DFT results

r²SCAN run on NaBaTiBiO6 in F-43m finished: formation energy = -2.3 eV/atom
r²SCAN run on intermetallic ZrAuGa in P6_3/mmc finished: formation energy = -0.6 eV/atom